optB88-vdW predicts that the (111) surface of CaF2-type cobalt disilicide (thickness t = 12.3 Å) has a density of states within about 0.2 eV of the Fermi energy of 0.521 states/eV per atom.
DFT-PBEsol predicts that the (110) surface of Heusler GaPd2Li (thickness t = 6.3 Å) (remark: doubtful) has a density of states within about 0.2 eV of the Fermi energy of 0.261 states/eV per atom.
DFT (LDA) gives hcp aluminum in P63/mmc, hexagonal a density of states within about 0.2 eV of the Fermi energy of 0.411 states/eV per atom and a mean Fermi velocity ⟨v_F⟩ of 15.22 10⁵ m/s.
DFT-PBE predicts that the (11-20) surface of CuFeSe2 in P3m1 (5.9 Å film) has a density of states within about 0.2 eV of the Fermi energy of 0.496 states/eV per atom, a spin polarisation in the vicinity of the Fermi level of 64.69 % and a largest atomic spin magnetic moment of 2.543 μ_B.
DFT-PBEsol gives the (100) surface of yttrium nickel silicide YNiSi3 in Cmmm, orthorhombic (thickness t = 3.9 Å) a density of states within about 0.2 eV of the Fermi energy of 0.591 states/eV per atom.
DFT-PBEsol predicts that the (001) surface of rock-salt lutetium bismuthide (thickness t = 9.2 Å) has a density of states within about 0.2 eV of the Fermi energy of 0.149 states/eV per atom.
WC predicts that the (100) surface of NiCu2 in Immm (6.2 Å film) has a density of states within about 0.2 eV of the Fermi energy of 0.793 states/eV per atom.
DFT-PBEsol gives a nanosheet of FeC2N2S2 in C2/m, monoclinic (2-layer stack) a density of states within about 0.2 eV of the Fermi energy of 0.470 states/eV per atom, a spin polarisation in the vicinity of the Fermi level of -89.02 % and a largest atomic spin magnetic moment of 3.276 μ_B.